compound; space group; system; theory; remark; result; measured
AgHg₂InS₄; Cm, no. 8; -; HSE; -; calculated band gap 0.70 eV; -
Al₃Ni₂Pt; Cmmm, no. 65; -; r²SCAN; -; density of states within about 0.2 eV of the Fermi level 0.380 states/eV per atom; -
Mo3WTe8; Imm2; -0.75% biaxial strain in the (010) plane; r²SCAN+rVV10; -; "longest distance from Te to its first shell of neighbours 2.722 Å; strain normal to the (010) plane 0.400 %"; -
ordered Ti₂Sn₀.₅Si₀.₅C; P6̄m2, no. 187; -; r²SCAN; -; volume 13.9 Å³ per atom; -
Al₃Hf₂Ni; R3̄m, no. 166; -; MACE-MPA-0 (machine-learned potential); -; bulk modulus 129 GPa; -
ordered W₁.₅Mo₀.₅Si; Fmm2, no. 42; uniaxial [100] strain of +1%; GGA-PBEsol; -; volume 14.4 Å³ per atom; -
scheelite-type BaMoO₄; -; uniaxial strain ∥ [100]: +3%, transverse dimensions constant; HSE; -; "calculated smallest direct gap 5.664 eV; energy relative to the unstrained cell 3.671 meV/atom; uniaxial stress, positive in tension 2.594 GPa"; unstrained BaMoO4 (scheelite, I41/a): optical gap 4.3 eV (powder, solid-state synthesis at 900 C, crystallite size 154 nm, UV-Vis absorption)
Al₇Cu₅; Amm2, no. 38; -; HSE; -; formation energy -0.10 eV per atom; -
ordered KIn₀.₅Ga₀.₅Sb; Cm, no. 8; -; r²SCAN; doubtful: the gap is so narrow that the bands may be inverted; mean electron effective mass 0.15 electron masses; -
LiNi2IO6; R3; -; HSE; -; volume 10.5 Å³ per atom; -
In₂Pb₂Po₂S₃; P3̄m1, no. 164; +0.8% equibiaxial strain in (0001); r²SCAN+rVV10; -; strain normal to the (0001) plane -0.818 %; -
Mg₂PbSe₄Sn; R3m, no. 160; -; GW (G₀W₀@r²SCAN); -; calculated band gap 0.78 eV; -
t-LaO₄V; -; uniaxial [100] strain of +2%; SevenNet-l3i5 (machine-learned potential); -; "energy relative to the unstrained cell 2.537 meV/atom; uniaxial stress, positive in tension 2.517 GPa"; -
BaSnHf2O6; Fm-3m; -; r²SCAN+rVV10; -; formation energy -3.16 eV per atom; -
K2H4CoS2O10; P-1; -; LDA+U; -; largest spin moment on one atom 2.647 μB; -
Al₂Y₃Zn₄; C2/m, no. 12; -; PET-OMat-S (machine-learned potential); -; lowest optical phonon at the zone centre (negative if imaginary) 46.09 cm⁻¹; -